DFT-r2SCAN run on Al at the Si site near the Si3N4-on-Al0.25Ga0.75N polar-face interfaces, interface 1, a-Si3N4 on the metal face of Al0.25Ga0.75N(0001), 1.7 Å into the Si3N4, site coordinated by 4 N (remark: one site in one model; one charge is only metastable; the glass itself may hold the carrier; the same calculation in HSE06 missed its lab check) finished: ε(0/-1) − E_VBM, Al0.25Ga0.75N = 0.61 eV
TASK run on vacancy on the Ga site near the interface of SiO2 on both polar surfaces of Al0.25Ga0.75N, interface 2: N-polar Al0.25Ga0.75N(000-1) against SiO2, site 3.9 Å into Al0.25Ga0.75N with 4 N neighbours (remark: one site in one model; the defect moves or rebonds away from this site; not converged with the cell's size; the same calculation in HSE06 missed its lab check) finished: ε(+3/+2) − E_VBM, Al0.25Ga0.75N = 0.63 eV